InZn5 (R32, rhombohedral), gallium substitutional on zinc (9-fold site), 1 in every 20 substituted
functional: GGA-PBE
lattice parameter a: 4.618 Å
unit cell dimension c: 17.77 Å
average distance from the dopant site to its 9 nearest neighbors: 2.871 Å
volumetric strain based on volume per atom: 1.155 %

GaBSb2 (R3m, rhombohedral), neutral vacant antimony site (next to 1 B and 3 Ga), 28-atom cell, μi = μi(pure element)
functional: MACE-MPA-0 (machine-learned potential)
E_f: 0.45 eV

Hf6Al2CN (C2/m), neutral Al vacancy, 30-atom cell, from the pure elements
functional: r2SCAN+D3(BJ)
remark: doubtful: it includes the strain energy of another functional's geometry
E_f: 3.23 eV

Ga3ScC3(11-20) surface (P-6m2, hexagonal), film 5.1 angstroms in thickness
functional: LDA
remark: doubtful: it includes the strain energy of another functional's geometry
surface energy: 1.02 J/m2

Ge6Si5C (P3m1, trigonal), neutral vacant silicon site (site 5 of 5), calculated in a cell of 36 atoms
functional: GGA-PBEsol
average outward breathing displacement of the defect's nearest neighbours: -0.431 Å
maximum atomic displacement in the host lattice: 0.501 Å

lithium iodide(10-10) surface (P6_3mc, hexagonal), film 11.9 angstroms in thickness
functional: PBE+D3(BJ)
surface energy: 0.25 J/m2

tetragonal SrTiO3 (I4/mcm), (100) surface, 11.0 Å film
functional: GGA-PBEsol
electron affinity χ: 3.77 eV
experiment: SrTiO3 (perovskite, Pm-3m): electron affinity = 4.1 eV

CrVAs2(010) surface (Pmc2_1, orthorhombic), film 18.5 angstroms in thickness
functional: r²SCAN
WF: 3.41 eV

ordered Hf0.5Zr0.5C (R-3m, rhombohedral)
functional: GGA-PBEsol
volume per atom: 12.5 Å3/atom

NbHf3O8 (Pmm2, orthorhombic), neutral vacant oxygen site (site 4 of 6), 24-atom cell, μi = μi(pure element)
functional: GGA-PBE
E_f: 4.51 eV

Mo3S5Se (Cm, monoclinic), two-dimensional structure, 1 monolayer
functional: PBE+D3(BJ)
remark: doubtful
electron affinity χ: 4.17 eV

cadmium selenochromite (I4_1/amd, tetragonal)
functional: LDA
maximum site-projected spin moment: 3.341 Bohr magnetons

TiTaSi2(100) surface (Cmmm, orthorhombic), film 8.9 angstroms in thickness
functional: r²SCAN
WF: 4.09 eV

V3Bi3N8 (Pm, monoclinic), hafnium substitutional on vanadium (site 3 of 3), 1 in every 6 substituted
functional: GGA-PBEsol
remark: doubtful: it includes the strain energy of another functional's geometry
ΔE_sub: -0.64 eV

face-centered cubic actinium
functional: LDA (VWN)
N(E) within ~0.4 eV of EF: 1.683 states/eV per atom

rutile-type ruthenia(100) surface, film 11.2 angstroms in thickness
functional: GGA-PBEsol
N(E) within ~0.2 eV of EF: 0.585 states/eV per atom

gamma-phosphorus(V) nitride (Imm2, orthorhombic), germanium substitutional on phosphorus (4-fold site), 1 in every 12 substituted
functional: r²SCAN
remark: doubtful
ΔE_sub: 3.87 eV

Ga2InSe2S (Cm, monoclinic), two-dimensional structure, layer count 2
functional: GGA-PBE
remark: doubtful
ionization potential (IP): 5.40 eV

ordered YRe2Si0.5Ge0.5C (Amm2, orthorhombic)
functional: GGA-PBEsol
enthalpy of formation: -0.39 eV/atom

AlCoNi (F-43m, cubic)
functional: MACE-MPA-0 (machine-learned potential)
enthalpy of formation: 0.05 eV/atom

ZnBeO2 (I-42d, tetragonal)
functional: HSE06@PBE
theoretical energy band gap: 4.44 eV

Si4Ge3C (P-42m, tetragonal), at a (001) biaxial strain of -3%
functional: WC
N(E) within ~0.4 eV of EF: 0.117 states/eV per atom

ordered CdSe0.5Te0.5 (R3m, rhombohedral), neutral vacant cadmium site (next to 3 Se and 1 Te), 28-atom cell, μi = μi(pure element)
functional: PET-OMat-S+D3(BJ) (machine-learned potential)
E_f: 2.61 eV

CrB-type niobium monoboride(001) surface (Cmcm, orthorhombic), film 4.7 angstroms in thickness
functional: GGA-PBE
WF: 3.67 eV
experiment: NbB (Cmcm): work function = 3.58 eV (extrapolated to 0 K from linear high-temperature dependence)